Computed values

crystal, space group, system, method, remark, result
TiSi2, Fddd, "Ga(i) diffusion, lattice constants ordered as a < b < c", DFT (r2SCAN), -, Bader atomic charge of gallium in the transition-state configuration -0.31 e; transition-state gallium magnetic moment 0.0 μ_B; V_rel (saddle point) 22.0 Å3; closest Ga-Si contact in the saddle-point configuration 2.28 Å; closest Ga-Ti contact in the saddle-point configuration 2.47 Å
gaseous SiOFBr⁺, -, "doublet, cation of: bromofluorooxosilicon", ωB97X-D3(BJ), -, Hirshfeld partial charge on silicon 0.83 e; Hirshfeld partial charge on oxygen -0.03 e; Hirshfeld partial charge on fluorine -0.08 e; Hirshfeld partial charge on bromine 0.27 e; spin population (Hirshfeld) of the silicon atom 0.05; spin population (Hirshfeld) of the oxygen atom 0.90
polar orthorhombic Hf0.5Zr0.5O2(001) thin film (space group Pca2_1) with cobalt-terminated CoSi2(001) top and bottom electrodes shorted together, -, "8 cation planes thick, ordered alloy, fluorite-type CoSi2 strained to fit the film, abrupt single-domain model, polarization counted from cubic fluorite, polarized from bottom to top, with one O moved from the film's outermost layer into the electrode at the top interface, one per 53 Å², neutral cell", LDA on r2SCAN+rVV10 geometries, not checked against measurements; the electrode is strained by up to 5.1%; an unfinished lab check has two electrodes in the wrong order, energy to transfer that O atom into the electrode 3.34 eV
amorphous SiO2 with 4.1 OH/nm², -, "tricarbonyl(trimethylenemethane)ruthenium adsorbed on a full inhibitor layer of benzotriazole (bound by benzotriazole + OH* → C6H4N3* + H2O; 2.1 per nm²), less one molecule per cell,, at a gas pressure of 10 Pa, in a 1.45 nm² simulation cell", transition-state theory on optB88-vdW//r2SCAN+rVV10, not checked against measurements; one patch of a glass that a learned potential made; the reference layer relaxed to a lower form; the slab has a lower form; with estimated vibrations, "base-10 logarithm of the equilibrium fractional coverage of the intact adsorbate at 250 °C, without reactions -5.4"